DFT results

With HSE06, we obtain for CoB [Pnma, no. 62] (applied [001]–[010] shear of +4.5%) a lowest optical phonon at the zone centre (negative if imaginary) of 184.4 cm⁻¹.
With PET-MAD-S 1.6 (machine-learned potential), we obtain for SnGe5 [Imm2, no. 44] (biaxial ε_∥ = +3%, (010) plane) a lowest optical phonon at the zone centre (negative if imaginary) of 70.47 cm⁻¹.